## interstitial H near the interface of amorphous HfO2 on monolayer WSe2, 0.4 Å into the monolayer WSe2 from interface 1, bonded to 1 O at charge +1, bonded to 1 Hf at charge -1
HSE06+D3(BJ) results
remark: one site in one model; this method missed its lab check
183W isotropic hyperfine interaction at the main spin-bearing atom, charge state 0: 44.8 MHz